DFT results

Formula & System & Method & Remark & Result \\
\hline
HfCl4 adsorbed on fluorinated anatase TiO2(001), with 4.7 terminal F per nm² & molecular adsorbate, areal density 0.78 nm⁻² & r²SCAN+rVV10 & the real surface's reconstruction is left out & q$_{ads}$ (Bader, net) 0.14 e; vacuum level shift upon adsorption 0.08 eV \\
O adatom on Mo(110) precovered with 2.7 N(CH$_3$)$_2$ per nm² & simulation cell of 1.12 nm² in the surface plane & rev-vdW-DF2 & - & total net Bader charge summed over the adsorbate atoms -1.10 e; change in surface work function after adsorption 0.00 eV; wavenumber of the stiffest harmonic adsorbate mode 474 cm-1 \\
HNMe2 adsorbed on bare C54-TiSi2(001) & coverage 0.64 per nm², intact & r²SCAN+rVV10 & the thin slab distorts; the surface is metastable, as it has a lower form & q$_{ads}$ (Bader, net) 0.00 e; Φ(with adsorbate) − Φ(without adsorbate) -0.54 eV \\
CH2C(CH)OH adsorbed on Rh(111) & - & rev-vdW-DF2 & - & total net Bader charge summed over the adsorbate atoms -0.25 e; ΔΦ (after minus before adsorption) at one adsorbate per 1.01 nm² -0.41 eV; wavenumber of the stiffest harmonic adsorbate mode 3572 cm-1 \\
BH3 adsorbed on TiN(111), with a full layer of NH in the places of the next N & coverage 1.08 per nm², intact & r²SCAN+rVV10 & an idealized termination; a bond of the surface opens & q$_{ads}$ (Bader, net) 0.01 e; Φ(with adsorbate) − Φ(without adsorbate) 1.30 eV \\
Ni(tmeda)(CH3)Cl adsorbed on Ni(111) & tmeda: tetramethylethylenediamine & rev-vdW-DF2 & - & total net Bader charge summed over the adsorbate atoms -0.14 e; ΔΦ (after minus before adsorption) at one adsorbate per 1.32 nm² -1.83 eV; wavenumber of the stiffest harmonic adsorbate mode 3057 cm-1 \\
SF4 adsorbed on fluorinated α-Al2O3(0001), with 15.3 bridging F per nm² & coverage 0.73 per nm², intact & r²SCAN+rVV10 & - & q$_{ads}$ (Bader, net) 0.00 e; vacuum level shift upon adsorption 0.13 eV \\
ring-C6 adsorbed on Si-terminated TaSi2(10-12) & ring-C6: a ring of bare carbon atoms & rev-vdW-DF2 & the surface itself rearranges & total net Bader charge summed over the adsorbate atoms -3.93 e; ΔΦ (after minus before adsorption) at one adsorbate per 1.53 nm² -0.12 eV; wavenumber of the stiffest harmonic adsorbate mode 1250 cm-1 \\